- (0001) surface of β-Si3N4 terminated by Cl (6.0 nm⁻²) and NH (6.0 nm⁻²), etch step (*N)2(*NH)SiCl + HF(g) + HF(g) → (*N)2SiClF + *NH2 + HF(g) (HF breaking the Si-N back bond (to *NH), with a second HF as the proton's relay), A_cell = 1.50 nm²: HSE06-D3(BJ)//r²SCAN+rVV10 with a CCSD(T) cluster correction (remark: r2SCAN+rVV10 missed its lab check on barriers; a higher saddle may lie on the way; the path runs on past a lower adduct) activation barrier (from the adsorbed state) 1.92 eV, transition-state energy (relative to the separated reactants) 1.47 eV, reverse barrier (from an intermediate) 1.05 eV, overall barrier (largest rise from any state to a later one, desorption included) 1.96 eV
- hydroxylated monoclinic HfO2(-111), with 2.3 terminal OH and 2.3 bridging OH per nm², band of the bend of OH bonded to two Hf (the lower in wavenumber of 2 such; 2 modes per cell) at the reacting site before the step O-H* + SiCl4 → O-SiCl3* + HCl, 1.3 nm² cell: DFT-PBEsol (remark: not checked against measurements; rough, from few k-points) infrared intensity (per cell, summed over both in-plane directions) 270 km/mol
- clean Si(100)-p(2×2) asymmetric-dimer surface after addition of 10.2 Cl/nm², one impact of a neutral 25 eV H atom, 0° incidence (along the normal), aimed 0.1 Å from the top Si atom, passing an Cl 1.0 Å above the top at 1.85 Å and an Si at the top at 0.10 Å, slab temperature 0 K, depths from the uppermost host atom, positive into the slab: r²SCAN molecular dynamics (remark: the pseudopotentials make the closest collision's repulsion too low; one trajectory, not a mean) depth of the projectile (at 0.1 fs) -3.39 Å, depth of the projectile (at 1 fs) -2.76 Å, depth of the projectile (at 2 fs) -2.13 Å, depth of the projectile (at 2.9 fs) -1.50 Å, depth of the projectile (at 3.9 fs) -0.88 Å, depth of the projectile (at 4.6 fs) -0.67 Å
- *NH3 → *NH2 + *H on NH*-precovered Mo(321), 14.4 NH* nm⁻², slab cell with a surface area of 1.11 nm²: r²SCAN+rVV10//rev-vdW-DF2 (remark: not checked against measurements; the search may have missed a lower arrangement of the layer) reaction energy (each species adsorbed separately) -1.51 eV
- N diffusion along the (10-12)[1-210] symmetric tilt grain boundary in hcp Ru: RPBE (remark: the same calculation in r2SCAN missed its lab check) segregation energy from its most stable site in bulk Ru (negative if bound) -0.97 eV
- F-bearing amorphous SiO2, rearranged, one impact of a neutral 35 eV Ar atom, incident along the normal, aimed at a point 0.1 Å from the highest atom, which is F, on a line that passes 0.10 Å from F 0.8 Å above the top and 1.02 Å from Si 0.4 Å below the top, slab at 0 K: r²SCAN molecular dynamics (remark: one trajectory, not a mean; a learned potential made the glass) closest approach of the projectile to any F atom 1.44 Å, closest approach of the projectile to any O atom 2.47 Å, closest approach of the projectile to any Si atom 2.56 Å
- the gas-phase protolysis TiCp(OH)Cl2 + H2O → TiCp(OH)2Cl + HCl: CCSD(T)//ωB97X-D3(BJ) (remark: the same calculation in ωB97M-V missed its lab check on activation energies; the saddle lies below the separated products; its basis overbinds saddles with such heavy atoms, so the barrier is probably too low) activation enthalpy at 298 K (from separated reactants, singlet path) 31.3 kJ/mol
- cubic yttrium oxide, F_O-Ca_Y associate, charge -1, spin 1/2, on the Y site with 6 O at a mean 2.28 Å, about C1 symmetry, nucleus: Y with 6 O at 2.27 to 2.34 Å, 3.83 Å from the atom with the most spin: r²SCAN on HSE06 geometries (remark: hardly checked against measurements for such a metal; the orbital term is left out, and may be large; the isotropic part lacks core polarization) isotropic ⁸⁹Y hyperfine coupling a -23.6 MHz, axial ⁸⁹Y hyperfine coupling b (A∥ = a + 2b) -1.33 MHz
- surface reaction AlI3(ads) → AlI2(ads) + I(ads) on Al/Sc-terminated Al3Sc(111) initially covered with 8.6 Cl adatoms per nm², slab cell with a surface area of 1.16 nm²: harmonic transition-state theory on optB88-vdW//rev-vdW-DF2 (remark: the same calculation in rev-vdW-DF2 missed its lab check on clean surfaces' barriers; the saddle has no imaginary mode on a rigid slab; any barrier to entering the layer is left out; may be too fast, as any rise to the separated fragments isn't counted) log10 of the reaction probability per collision from the gas (300 °C, if the layer doesn't block it) -6.9
- aqueous-phase oxidation of the silicon–hydrogen bond in SiH2(OH)-H by peroxyacetic acid, reactants plus 3 explicit H2O, etchant conc. 1 M, multistep oxidative route: r²SCAN-D4/SMD//B3LYP-D4 (remark: this method missed its lab check; in ωB97M-V/SMD it lies below a neighboring minimum, so is no barrier from that side) Gibbs energy of the second transition state relative to the separated reactants (2 H transfers, 25 °C) 48.5 kJ/mol
- reaction AlCl3* → AlCl2* + Cl* on Al-terminated γ-TiAl(110) precovered with 3.7 CH3CH(CH3)O per nm², slab cell with a surface area of 1.37 nm²: r²SCAN+rVV10//rev-vdW-DF2 (remark: the same calculation in rev-vdW-DF2 missed its lab check on clean surfaces' barriers; the layer rearranges into a higher form than its reference, and a lower one may exist; the search may have missed a lower arrangement of the layer; any barrier to entering the layer is left out; no saddle, as the path falls straight to the products; the slab's lower magnetic state isn't used) energy of the proposed path's top relative to the gas-phase reactant -1.82 eV
- amorphous In-Zn-O with In:Zn = 1:2, Zn atom (bonded to 4 O; to 3 O without the defect; 3.42 Å from the defect) at an O vacancy holding one H (charge +1; as H on metal; the missing O was bonded to 1 In and 3 Zn; nearest metals Zn at 1.9 Å, Zn at 2.0 Å, In at 2.3 Å, Zn at 2.6 Å and Zn at 3.4 Å): LAK on r²SCAN geometries (remark: such values missed their lab check; a learned potential made the glass) quadrupole coupling C_Q of ⁶⁷Zn 26.1 MHz